Simulation summary

Within r2SCAN, interstitial Ta in HfO2 [P42/nmc] (remark: this charge state isn't settled) is found to have a dNN(Ta–O) at q = +5 of 1.96 Å, a dNN(Ta–O) at q = +3 of 2.15 Å and a dNN(Ta–O) at q = +1 of 2.17 Å.